DFT results

interstitial oxygen at an asymmetric 70° grain boundary in hexagonal close-packed ruthenium, boundary planes (10 -6 -4 1)/(8 -6 -2 -9), site at rank 41 of 137 in descending stability according to a machine-learned interatomic potential, solute atoms per area 0.99 nm⁻²
functional: r2SCAN meta-GGA
remark: not checked against measurements; it moved off that site as it relaxed
segregation energy vs. lowest-energy bulk site in Ru (E$_{seg}$ < 0: bound): -1.70 eV

H diffusion along the coincidence interface of Ru(0001) with Ti-terminated TiN(111), 16:13 surface unit cells, twist angle 13.9°, in-plane strain in TiN of 0.3% and 0.3%
functional: GGA-PBEsol
remark: the same calculation in r2SCAN missed its lab check; an idealized interface
energy of the segregated solute minus that at its most stable site in bulk Ru: -0.50 eV